Calculated properties

| Crystal | System | Theory | Remark | Intensity-weighted ⟨ν̃_harm⟩ [cm-1] |
|---|---|---|---|---|
| low-cristobalite SiO2(101) (NH2 coverage: 4.9 nm⁻²) | band of the C-C stretch of CH3 bonded to C (mixed with the N-C stretch of CH3 bonded to N; the higher in wavenumber of 2 such; 2 modes per cell) at the reacting site after the step N-H* + Hf(NEtMe)4 → N-Hf(NEtMe)3* + HNEtMe, in-plane cell area of 1.6 nm² | DFT-PBEsol | such values missed their lab check in r2SCAN+rVV10; one of several forms of this termination; the product may have lower forms | 1005 |